Computed values

Q: What does r²SCAN give for C on Si's site next to N on C's site in 3C-SiC (space group F-43m) (3C polytype, charge +1, C3v symmetry, atom: the defect's C, with 3 C as neighbours)?
A: The highest local vibrational mode (LVM) frequency with only this atom allowed to move is 821 cm⁻¹, the single-atom vibrational frequency along the axis of intermediate stiffness with all other atoms frozen is 814 cm⁻¹ and the single-atom vibrational frequency in the softest direction with all other atoms frozen is 634 cm⁻¹.